[optB88-vdW//rev-vdW-DF2] CH3CH2CH2CH3/Ir(111) adsorption system (remark: the same calculation in rev-vdW-DF2 missed its lab check): adsorption energy E_ads (negative = bound) = -0.62 eV, reaction energy of formation from gaseous CH4 and gaseous H2 = 1.34 eV
[optB88-vdW//rev-vdW-DF2] CH3CH2CH2CH* → CH3CH2CH2C* + H* on Al/Ni-terminated NiAl(110) (remark: the same calculation in rev-vdW-DF2 missed its lab check): intrinsic activation energy of the surface step, from the adsorbed reactant = 0.41 eV
[B2GP-PLYP-D3(BJ)//ωB97X-D3(BJ)] gas-phase dissociation TaCl4(OEt) → TaCl3(OEt) + Cl (remark: not checked against measurements): bond dissociation energy at 0 K = 4.01 eV
[DFT (r2SCAN)] a-InGaZnO (In:Ga:Zn = 3:1:2), O atom (bonded to 3 In; 3.37 Å from the defect) at interstitial H (charge -1; as a hydroxyl; nearest metals Zn at 2.4 Å, Zn at 2.4 Å, Zn at 2.5 Å, In at 2.8 Å and In at 2.9 Å) (remark: such values missed their lab check; a learned potential made the glass; metals trap two of the electrons, and in HSE06 such forms are almost never as stable as charge +1): ¹⁷O NMR quadrupolar coupling parameter C_Q = 4.51 MHz, EFG asymmetry parameter η = 0.28